compound, symmetry, case, functional, cell volume per atom [Å3/atom]
ScSnTe, P4/nmm, +1% biaxial strain in the (001) plane, r²SCAN, 26
rhombohedral CAl4Cl6O, "R3m, #160", -, HSE06+D3(BJ), 26